Q: What does LDA give for a lead-for-germanium substitution (site 2 of 13) in triclinic Ge13SiC2 [#1] (substitution level 1/26) (remark: doubtful: it includes the strain energy of another functional's geometry)?
A: The substitutional energy is 0.4 eV.

Q: What does N12-SX give for a (001) film of BaSnCuSe3 (about 9 Å thick (on the ordered crystal's own axes), with Te for the outermost Se) (remark: doubtful)?
A: The workfunction is 4.8 eV.

Q: What does PBEsol+DMFT give for the trigonal MnNi3Ga2 (10-10) surface [#164] (7.0 Å slab)?
A: The calculated VBM–CBM gap is 0.0 eV.

Task: estimate the r2SCAN result for MnNi3Zn2 [P-3m1].
Answer: polycrystalline shear wave velocity 2.961 km/s and elastic Debye temperature θD 432.7 K